First-principles data

compound, case, theory, remark, C44 [GPa], C55 [GPa], C66 [GPa]
polar orthorhombic (Pca21) ZrO2 with Se on 1.56% of the anion sites, "σ = 0, Zr₃₂O₆₃Se simulation cell, monodomain, direction 1 = longest axis, direction 3 = +P defined from the fluorite structure", DFT (LDA), not checked against measurements, 81, 91, 125
"polar orthorhombic ZrO₂ containing Si on 12.5% of the cation sites in a planar arrangement, adjacent cation planes normal to the a axis being filled in turn", "σ = 0, Zr₂₈Si₄O₆₄ simulation cell, monodomain, direction 1 = longest axis, direction 3 = +P defined from the fluorite structure", DFT-PBEsol, not checked against measurements, 76, 62, 101
"non-centrosymmetric orthorhombic ZrO₂ (Pca2_1) with a cation-site Y fraction of 12.5%, a compensating O-site vacancy fraction of 3.12% and the dopants filling neighbouring cation sheets one at a time perpendicular to the a direction", "σ = 0, Zr₂₈Y₄O₆₂ simulation cell, monodomain, direction 1 = longest axis, direction 3 = +P defined from the fluorite structure", DFT (LDA), not checked against measurements; the polar phase is strongly distorted, 71, 68, 90
polar Pca2₁ ZrO₂ with cation-site fractions of 6.25% Y and 6.25% Ta, "(001) thin film under 0% epitaxial strain, equal biaxial, one Zr₂₈Y₂Ta₂O₆₄ SQS supercell, single-domain, Cartesian 1 along the longest lattice vector of the polar cell, 3 along +P with fluorite as the zero of polarization", DFT (LDA), not checked against measurements, 85, 91, 128
polar orthorhombic (Pca21) ZrO2 with uncompensated vacancies on 3.12% of the O sites, "stress-free, Zr32O62 cell, single domain, axis 1 the long one and 3 along the polarization as counted from fluorite", DFT-HSE06, not checked against measurements, 89, 84, 123
polar Pca2₁ Hf₀.₅Zr₀.₅O₂ with cation-site fractions of 3.12% Ga and 3.12% Ta, "zero stress, single Hf₁₅Zr₁₅GaTaO₆₄ SQS, single domain, axis 1 ∥ long axis, axis 3 ∥ P (fluorite reference)", DFT-PBEsol, not checked against measurements, 82, 83, 120
polar o-Hf₀.₅Zr₀.₅O₂ with 9.38% of the cations replaced by Pb and 4.69% of the O sites left vacant as compensation, "zero stress, single Zr₁₅Hf₁₄Pb₃O₆₁ SQS, single domain, axis 1 ∥ long axis, axis 3 ∥ P (fluorite reference)", DFT (LDA), not checked against measurements, 77, 75, 93
"ferroelectric orthorhombic phase of HfO₂ with 12.5% Ce on cation sites, the dopants in a cluster of adjacent sites", "σ = 0, Hf₂₈Ce₄O₆₄ simulation cell, monodomain, direction 1 = longest axis, direction 3 = +P defined from the fluorite structure", DFT-r2SCAN, not checked against measurements, 90, 81, 119
ZrO₂ in space group Pca2₁ (No. 29), "(011) film, -1% biaxial strain, single domain, axis 1 = long axis, axis 3 ∥ P (fluorite reference)", DFT-r2SCAN, not checked against measurements, 87, 91, 129
Pca2₁ Hf₀.₅Zr₀.₅O₂ with 3.12% Al on cation sites and 1.56% F on anion sites, "zero stress, single Zr₁₆Hf₁₅AlO₆₃F SQS, single domain, axis 1 ∥ long axis, axis 3 ∥ P (fluorite reference)", DFT-PBEsol, not checked against measurements, 83, 82, 119
HfO₂ in space group Pca2₁ (No. 29), "stress-free, single domain, axis 1 the long one and 3 along the polarization as counted from fluorite", DFT-r2SCAN, not checked against measurements, 98, 94, 138
polar orthorhombic (Pca21) HfO2 with Y on 6.25% of the cation sites and Nb on 6.25% of the cation sites, "stress-free, one quasi-random Hf28Y2Nb2O64 cell, single domain, axis 1 the long one and 3 along the polarization as counted from fluorite", r2SCAN+rVV10, not checked against measurements, 95, 94, 135